formula & space group & theory & cell volume per atom [A^3/atom] \\
\hline
ZnThTeO6 & P312 & HSE06 & 13.1 \\